Q: What does RPBE ΔSCF on r2SCAN+rVV10 geometries give for a surface Cu atom (bonded to 9 Cu, and to C of the adsorbate; 0.1 Å above the adsorbate-free surface's top heavy atom; one of 3 alike) beside the adsorbed product of the step SiMe3* → SiMe2* + Me* (earlier: SiMe3(NMe2) dissociates at its bond to NMe2) on adsorbate-free Cu(111) (at a coverage of 1.14/nm²) (remark: its lab check passed, but had no case like this; the product may have lower forms)?
A: The binding energy Eb of the copper 2p3/2 level with respect to the Fermi energy after calibration to one experimental line is 932.65 eV and the Cu 2p3/2 binding energy shift relative to the substrate peak is -0.16 eV.